First-principles data

PBE+U gives Na2Li3VO5 in C2/c a lattice constant a of 5.763 Å, a lattice constant b of 9.774 Å, a lattice constant c of 9.179 Å and a β of the conventional cell of 102.2 °. DFT-PBEsol predicts that NbW2Ge6 in #21 has a volume of 15 Å³ per atom. PET-OMAD-S (machine-learned potential) gives MoNbN2 in P-6m2 an elastic constant C44 of 183.7 GPa, a Poisson's ratio (Hill average) of 0.287, a longitudinal speed of sound in a polycrystal of 7.724 km/s, a transverse speed of sound in a polycrystal of 4.225 km/s and an elastic Debye temperature of 648.7 K. DFT-PBEsol gives InGa3Al2N6 in #6 (+2% uniaxial strain along [010], other dimensions held) an energy relative to the unstrained cell of 4.647 meV/atom and a uniaxial stress, positive in tension of 6.443 GPa. MACE-MPA-0 (machine-learned potential) gives MgGeN2 in P3m1 (+1.5% uniaxial strain along [0001]) a volume of 13 Å³ per atom. DFT-PBEsol gives antifluorite Li2Te (remark: without LO-TO splitting) a top optical phonon of 305 cm⁻¹. DFT (LDA) predicts that GeSc2Se2Te2 in Imm2 (-1% biaxial strain in the (001) plane) (remark: doubtful: the gap is so narrow that the bands may be crossed or inverted) has a calculated band gap of 0.1 eV. DFT-PBEsol gives La2AgGe3Si3 in #38 a density of states within about 0.2 eV of the Fermi level of 0.269 states/eV per atom. rSCAN predicts that NbWSe4 in #164 has a density of states within about 0.4 eV of the Fermi level of 0.366 states/eV per atom. DFT-PBEsol gives ordered Zr0.5Ti0.5O2 in #65 (-0.5% biaxial strain in the (001) plane) a hole mass (harmonic mean over directions) of 1.924 m_e, an energy relative to the unstrained cell of 0.771 meV/atom and a mean in-plane stress, positive in tension of -1.812 GPa. DFT (r2SCAN) gives cinnabar (HgS) in P3221 (-3% biaxial strain in the (0001) plane) a hole mass (harmonic mean over directions) of 1.398 m_e. DFT-PBE predicts that Si2CGe in R3m has a density of states within about 0.2 eV of the Fermi level of 0.207 states/eV per atom. DFT-PBEsol gives ordered Cd0.5Zn0.5Se in #156 a lowest optical phonon at the zone centre (negative if imaginary) of 40.26 cm⁻¹. PET-OMat-S (machine-learned potential) gives ordered Sn0.5Ge0.5S0.5Te0.5 in #160 (remark: without LO-TO splitting) a top optical phonon of 202 cm⁻¹. PET-OMat-S+D3(BJ) (machine-learned potential) gives Ga3AsSb2 in #119 a volume of 27 Å³ per atom. RPBE gives TaTiSiGe in Pmm2 (on the lattice of ZrTiSiGe) a density of states within about 0.2 eV of the Fermi level of 0.536 states/eV per atom.